Relaxed structures from a DFT study of CoCp(CO)2 adsorbed on a free monolayer of WSe2

They can include metastable forms and reference structures, such as a clean host or a free molecule. Learned potentials proposed many of the starting structures, and made any amorphous part.

A slab (C7CoH5O2Se32W16), relaxed in r2SCAN+rVV10 with the first atom held:
63
Lattice="13.1999 0 0 -6.5999 11.4314 0 0 0 24" pbc="T T F"
Se 1.65 0.953 5
Se 4.949 0.95 5.002
Se 8.248 0.95 5
Se 11.551 0.953 4.999
Se 0 3.807 5.003
Se 3.298 3.808 4.998
Se 6.599 3.807 4.997
Se 9.901 3.809 4.998
Se -1.649 6.665 5.003
Se 1.648 6.666 5.002
Se 4.947 6.666 4.996
Se 8.252 6.667 4.996
Se -3.299 9.524 5.001
Se -0.001 9.524 5.003
Se 3.297 9.525 5.001
Se 6.599 9.526 4.998
W 0 1.902 6.668
W 3.3 1.905 6.665
W 6.599 1.903 6.665
W 9.899 1.905 6.662
W -1.651 4.759 6.667
W 1.651 4.76 6.666
W 4.949 4.761 6.661
W 8.249 4.761 6.66
W -3.301 7.618 6.665
W -0.001 7.619 6.668
W 3.3 7.618 6.664
W 6.599 7.616 6.658
W -4.949 10.479 6.662
W -1.651 10.478 6.668
W 1.649 10.478 6.667
W 4.948 10.48 6.662
Se 1.651 0.95 8.331
Se 4.948 0.953 8.332
Se 8.25 0.953 8.33
Se 11.547 0.953 8.33
Se 0.001 3.807 8.334
Se 3.303 3.81 8.328
Se 6.599 3.81 8.327
Se 9.895 3.809 8.328
Se -1.652 6.664 8.332
Se 1.651 6.665 8.331
Se 4.951 6.665 8.326
Se 8.247 6.665 8.327
Se -3.302 9.524 8.33
Se -0.001 9.525 8.332
Se 3.3 9.524 8.329
Se 6.599 9.52 8.318
H 5.116 10.421 10.888
H -5.401 10.241 11.013
O 2.196 2.83 11.465
O 11.265 3.2 11.452
C 1.297 2.152 11.704
C -1.173 2.372 11.695
C 5.741 10.683 11.728
C -6.059 10.588 11.795
Co -0.039 1.148 12.088
C 5.283 11.236 12.974
C -5.647 11.075 13.085
H 10.855 0.024 13.218
H -4.625 11.147 13.425
C 13.001 0.004 13.828
H -0.22 0.397 14.832

A slab (C7CoH5O2Se32W16), relaxed in r2SCAN+rVV10 with the first atom held:
63
Lattice="13.1999 0 0 -6.5999 11.4314 0 0 0 24" pbc="T T F"
Se 1.65 0.953 5
Se 4.95 0.954 5.006
Se 8.248 0.954 5.008
Se 11.546 0.953 5.005
Se -0.003 3.814 5.004
Se 3.299 3.813 5.005
Se 6.597 3.813 5.006
Se 9.897 3.812 5.007
Se -1.652 6.672 5.007
Se 1.648 6.673 5.007
Se 4.947 6.669 5.009
Se 8.247 6.67 5.007
Se -3.3 9.527 5.005
Se -0.002 9.529 5.008
Se 3.297 9.528 5.009
Se 6.595 9.526 5.006
W -0.001 1.906 6.665
W 3.299 1.907 6.668
W 6.598 1.909 6.671
W 9.898 1.907 6.672
W -1.654 4.766 6.67
W 1.649 4.766 6.668
W 4.948 4.763 6.673
W 8.247 4.764 6.671
W -3.303 7.623 6.671
W -0.003 7.624 6.672
W 3.298 7.623 6.673
W 6.597 7.621 6.673
W -4.952 10.48 6.666
W -1.653 10.481 6.673
W 1.647 10.481 6.673
W 4.947 10.481 6.672
Se 1.651 0.953 8.326
Se 4.948 0.957 8.335
Se 8.247 0.955 8.338
Se 11.552 0.956 8.336
Se -0.002 3.812 8.329
Se 3.294 3.811 8.335
Se 6.599 3.812 8.338
Se 9.897 3.813 8.336
Se -1.653 6.671 8.336
Se 1.647 6.669 8.336
Se 4.947 6.668 8.338
Se 8.248 6.67 8.336
Se -3.305 9.529 8.335
Se -0.004 9.529 8.339
Se 3.297 9.529 8.338
Se 6.599 9.529 8.334
H 0.686 2.397 10.944
H -5.908 11.142 11.109
O 4.9 3.126 11.436
O -1.823 10.429 11.427
C 4.116 2.321 11.687
C -2.557 11.277 11.682
C 1.011 1.804 11.785
C 1.013 0.402 11.873
Co 2.967 1.116 12.099
C 1.567 2.316 13.008
C 1.559 0.042 13.156
H 1.722 3.36 13.233
H -4.891 10.464 13.507
C 1.864 1.226 13.872
H 2.283 1.288 14.862

A slab (C7CoH5O2Se32W16), relaxed in r2SCAN+rVV10 with the first atom held:
63
Lattice="13.1999 0 0 -6.5999 11.4314 0 0 0 24" pbc="T T F"
Se 1.65 0.953 5
Se 4.95 0.949 5
Se 8.249 0.949 5.001
Se 11.551 0.952 4.999
Se 0.001 3.807 5.002
Se 3.3 3.808 5.002
Se 6.599 3.807 5.001
Se 9.901 3.807 5.001
Se -1.647 6.664 5.001
Se 1.65 6.664 5.003
Se 4.948 6.664 5
Se 8.251 6.663 4.998
Se -3.298 9.524 4.998
Se -0.001 9.523 5.002
Se 3.297 9.522 5
Se 6.601 9.524 4.994
W 0 1.902 6.667
W 3.302 1.902 6.665
W 6.599 1.901 6.665
W 9.9 1.901 6.665
W -1.649 4.759 6.666
W 1.65 4.759 6.668
W 4.95 4.76 6.667
W 8.25 4.758 6.664
W -3.299 7.618 6.662
W 0 7.618 6.667
W 3.301 7.617 6.666
W 6.6 7.619 6.659
W -4.949 10.476 6.661
W -1.651 10.476 6.667
W 1.648 10.476 6.666
W 4.95 10.476 6.659
Se 1.653 0.948 8.329
Se 4.95 0.95 8.332
Se 11.549 0.946 8.329
Se 8.25 0.95 8.33
Se 0 3.806 8.333
Se 3.3 3.806 8.332
Se 6.6 3.807 8.33
Se 9.9 3.806 8.33
Se -1.651 6.665 8.329
Se 1.651 6.665 8.331
Se 4.953 6.668 8.33
Se 8.251 6.666 8.324
Se -3.303 9.521 8.328
Se -0.002 9.524 8.332
Se 3.302 9.524 8.327
Se 6.601 9.527 8.319
H 7.232 7.954 10.905
H 4.966 9.391 11.115
O -0.08 1.778 11.409
O -3.092 11.164 11.441
C 0.261 0.709 11.664
C -4.19 10.912 11.683
C 6.916 8.539 11.755
C 5.733 9.287 11.867
Co -5.82 10.559 12.082
C 7.664 8.726 12.968
H -4.566 8.3 13.173
C 5.736 9.929 13.158
H 4.966 10.588 13.526
C 6.911 9.55 13.851
H 7.204 9.863 14.84

A slab (C7CoH5O2Se32W16), relaxed in r2SCAN+rVV10 with the first atom held:
63
Lattice="13.1999 0 0 -6.5999 11.4314 0 0 0 24" pbc="T T F"
Se 1.65 0.953 5
Se 4.949 0.952 4.998
Se 8.252 0.952 4.998
Se 11.552 0.953 5
Se -0.001 3.812 5.002
Se 3.298 3.811 4.999
Se 6.601 3.813 4.994
Se 9.902 3.812 4.998
Se -1.649 6.669 5
Se 1.65 6.669 5.001
Se 4.951 6.671 4.999
Se 8.251 6.671 4.999
Se -3.299 9.528 5.001
Se 0 9.527 5.001
Se 3.301 9.526 5.001
Se 6.601 9.527 5
W 0.001 1.907 6.665
W 3.301 1.905 6.664
W 6.6 1.907 6.658
W 9.901 1.907 6.662
W -1.65 4.765 6.666
W 1.649 4.765 6.665
W 4.951 4.765 6.659
W 8.252 4.765 6.661
W -3.298 7.622 6.664
W 0 7.621 6.665
W 3.301 7.621 6.665
W 6.601 7.622 6.666
W -4.95 10.479 6.665
W -1.649 10.48 6.666
W 1.651 10.478 6.664
W 4.952 10.479 6.665
Se 1.651 0.953 8.329
Se 4.953 0.956 8.329
Se 8.251 0.955 8.325
Se 11.55 0.954 8.329
Se -0.001 3.812 8.331
Se 3.302 3.812 8.326
Se 6.602 3.815 8.319
Se 9.898 3.81 8.329
Se -1.65 6.67 8.331
Se 1.65 6.67 8.33
Se 4.951 6.666 8.33
Se 8.252 6.669 8.328
Se -3.3 9.526 8.33
Se 0.001 9.527 8.33
Se 3.302 9.526 8.33
Se 6.601 9.527 8.331
H 7.191 2.359 10.996
H 4.918 3.801 11.043
O -3.172 5.512 11.443
O 6.498 7.662 11.404
C 8.925 5.296 11.692
C 6.811 6.586 11.669
C 6.832 2.968 11.811
C 5.645 3.72 11.836
Co 7.285 4.994 12.098
C 7.514 3.189 13.058
C 5.587 4.405 13.102
H 8.469 2.767 13.328
H 4.802 5.079 13.409
C 6.721 4.043 13.871
H 6.961 4.384 14.865

A slab (C7CoH5O2Se32W16), relaxed in r2SCAN+rVV10 with the first atom held:
63
Lattice="13.1999 0 0 -6.5999 11.4314 0 0 0 24" pbc="T T F"
Se 1.65 0.953 5
Se 4.947 0.953 5.003
Se 8.246 0.951 5.001
Se 11.549 0.953 4.995
Se -0.001 3.812 5
Se 3.299 3.809 5.002
Se 6.598 3.81 5.002
Se 9.899 3.812 5
Se -1.651 6.667 5.002
Se 1.649 6.668 5.002
Se 4.947 6.667 5.002
Se 8.249 6.667 5.002
Se -3.3 9.525 5.002
Se -0.002 9.525 5.003
Se 3.297 9.524 5
Se 6.6 9.524 5
W -0.001 1.906 6.663
W 3.297 1.905 6.668
W 6.596 1.905 6.667
W 9.899 1.905 6.66
W -1.652 4.763 6.667
W 1.65 4.763 6.665
W 4.947 4.762 6.667
W 8.249 4.762 6.666
W -3.301 7.62 6.667
W -0.002 7.62 6.667
W 3.298 7.621 6.667
W 6.598 7.619 6.666
W -4.951 10.479 6.664
W -1.652 10.479 6.668
W 1.649 10.477 6.666
W 4.948 10.479 6.66
Se 1.645 0.95 8.331
Se 4.947 0.953 8.333
Se 8.249 0.953 8.328
Se 11.55 0.955 8.32
Se 0 3.81 8.329
Se 3.298 3.811 8.333
Se 6.598 3.811 8.331
Se 9.898 3.807 8.33
Se -1.651 6.667 8.333
Se 1.648 6.667 8.332
Se 4.948 6.667 8.331
Se 8.249 6.667 8.331
Se -3.303 9.526 8.331
Se -0.001 9.525 8.332
Se 3.301 9.528 8.331
Se 6.598 9.527 8.326
H 9.868 0.884 11.016
H 5.56 10.903 11.009
O 1.749 2.664 11.444
O -1.795 4.783 11.392
C 0.647 2.436 11.687
C -1.477 3.708 11.654
C 11.784 0.085 11.814
C 10.588 0.821 11.818
Co -0.991 2.12 12.085
C 12.449 0.327 13.066
C 10.507 1.519 13.075
H 9.712 2.19 13.364
H -6.393 11.35 13.352
C 11.638 1.179 13.861
H 11.862 1.536 14.853
